At the r2SCAN+rVV10 level, GeBrCl in P-1, #2 shows an E(VB) − E(VB−1) of 0.51 eV.